| Formula | System | Theory | Remark | Result |
|---|---|---|---|---|
| (CH$_3$)$_3$CN(ads) on Si-terminated t-MoSi$_2$(112) (N precoverage = 7.3 nm⁻²) | A = 1.24 nm² | rev-vdW-DF2 | this method missed its lab check on clean surfaces; the surface itself rearranges; an adsorbed state may be short-lived; the layer has a lower arrangement that the search missed; may include a further rebuilding of the surface | formation energy relative to CH$_4$(g), NH$_3$(g) and H$_2$(g) 2.27 eV; ΔE$_{ads}$ relative to the clean surface (positive = weaker adsorption) 0.57 eV |
| AlH(acac) adsorbed on Al-terminated RuAl(100) | acac: acetylacetonate | r²SCAN+rVV10//rev-vdW-DF2 | the same calculation in rev-vdW-DF2 missed its lab check | formation energy relative to Al(s), CH$_4$(g), H$_2$O(g) and H$_2$(g) 2.40 eV |
| N on O's site in amorphous In-Zn oxide (In:Zn = 1:3) | at an O site originally bonded to Zn at 2.02 Å, In at 2.11 Å, In at 2.11 Å, In at 2.45 Å, Fermi level at the conduction band minimum, against ½N2 and ½O2 | HSE06 | a learned potential made the glass; not checked against measurements, and a related check on crystals missed; one site in one model | formation energy in charge state +1 5.21 eV; formation energy in charge state -1 4.18 eV |
| N_O defect in a-Ga-Zn-O (Ga/Zn = 2/1) | at an O site with original Ga–O bond lengths of 1.85, 1.90 and 1.90 Å, E$_F$ at the CBM, referenced to ½N$_2$ and ½O$_2$ | HSE06 (relaxed in HSE06) | a learned potential made the glass; not checked against measurements, and a related check on crystals missed; one site in one model | formation energy in charge state +1 5.73 eV; formation energy in charge state 0 4.43 eV; formation energy in charge state -1 2.63 eV |
| an interstitial O2 molecule in amorphous In-Zn oxide (In:Zn = 1:5) | at a site beside a void where it rests at charge 0 as a triplet O2 molecule, with O bonded to Zn at 2.35 Å, Zn at 2.46 Å, and O bonded to Zn at 2.43 Å, Fermi level at the conduction band minimum, against O2 gas | HSE06 (relaxed in HSE06) | a learned potential made the glass; not checked against measurements, and a related check on crystals missed; without dispersion; one site in one model | formation energy in charge state 0 1.95 eV; formation energy in charge state -1 1.21 eV; formation energy in charge state -2 0.64 eV |
| CH$_3$CHNHCH$_3$ on Rh(111) | - | RPBE//rev-vdW-DF2 | the same calculation in rev-vdW-DF2 missed its lab check | formation energy relative to CH$_4$(g), NH$_3$(g) and H$_2$(g) 2.98 eV |
| atomic B adsorbed on Al-terminated Al3Ta(110) | - | r²SCAN+rVV10//rev-vdW-DF2 | the same calculation in rev-vdW-DF2 missed its lab check | reaction energy of formation from gaseous BH$_3$ and gaseous H$_2$ 0.64 eV |
| W(C$_2$H$_4$)Cl$_4$ on W(110) | - | optB88-vdW//rev-vdW-DF2 | the same calculation in rev-vdW-DF2 missed its lab check; some starts fell apart, so it may be short-lived | formation energy relative to W(s), CH$_4$(g), HCl(g) and H$_2$(g) -4.41 eV |
| F on O's site in amorphous InGaZnO4 (cooled at 3 K/ps) | at an O site originally bonded to Ga at 1.89 Å, Ga at 1.89 Å, Ga at 1.92 Å, Fermi level at the conduction band minimum, against ½F2 and ½O2 | r2SCAN | a learned potential made the glass; not checked against measurements; one site in one model; includes a lasting rearrangement of the glass | formation energy in charge state +1 -1.24 eV |
| F_O defect in a-In-Zn-O (In/Zn = 2/1) | at an O site with original In–O bond lengths of 2.04, 2.05 and 2.11 Å, E$_F$ at the CBM, referenced to ½F$_2$ and ½O$_2$ | DD-PBE0 | a learned potential made the glass; not checked against measurements; one site in one model; the ion has left its site, so it's more like an interstitial near a neutral vacancy | formation energy in charge state -1 0.25 eV |
| V_O in a-In-Zn-O (In:Zn = 1:1) | averaged over sites, E$_F$ = CBM, ½O$_2$ reference | HSE06 | a learned potential made the glass; not checked against measurements; some of its traps are shallow in r2SCAN, and may ionise in a larger cell | formation energy in charge state 0 3.14 eV |
| CH3C(C)CHCC adsorbed on Ru(0001) | - | RPBE//rev-vdW-DF2 | the same calculation in rev-vdW-DF2 missed its lab check | reaction energy of formation from gaseous CH$_4$ and gaseous H$_2$ 7.53 eV |
| Ti(N(CH3)2)2(HCl)(NH)Cl adsorbed on N/Ti-terminated TiN(100) | - | optB88-vdW//rev-vdW-DF2 | the same calculation in rev-vdW-DF2 missed its lab check | formation energy E$_f$ with respect to solid titanium and gaseous CH$_4$, NH$_3$, HCl and H$_2$ -3.23 eV |
| N on O's site in amorphous In-Ga oxide (In:Ga = 1:5) | at an O site originally bonded to Ga at 1.87 Å, Ga at 1.91 Å, Ga at 1.92 Å, Fermi level at the conduction band minimum, against ½N2 and ½O2 | DD-PBE0 | a learned potential made the glass; not checked against measurements, and a related check on crystals missed; one site in one model | formation energy in charge state +1 5.62 eV; formation energy in charge state -1 3.15 eV |
| Cl on O's site in amorphous In-Ga-Zn oxide (In:Ga:Zn = 1:4:1) | at an O site originally bonded to Ga at 1.88 Å, Ga at 1.89 Å, Ga at 2.00 Å, Fermi level at the conduction band minimum, against ½Cl2 and ½O2 | DD-PBE0 | a learned potential made the glass; not checked against measurements; one site in one model; may include the glass's own relaxation; includes a lasting rearrangement of the glass | formation energy in charge state +1 3.20 eV |
| P(CH$_3$)$_2$* on Al-terminated θ-CuAl$_2$(001) | - | RPBE//rev-vdW-DF2 | the same calculation in rev-vdW-DF2 missed its lab check | formation energy relative to CH$_4$(g), PH$_3$(g) and H$_2$(g) 0.52 eV |